Crystal  Symmetry  System  Theory  Remark  Maximum site-projected spin moment [μB]
VCs2F4(001) surface  I4/mmm, No. 139  21.9 Å thin film  HSE06 hybrid DFT  not the ground state  2.441
Ba2SrAl2As4  P-1  neutral Al vacancy, 36-atom cell  DD-r2SCANH  -  0.100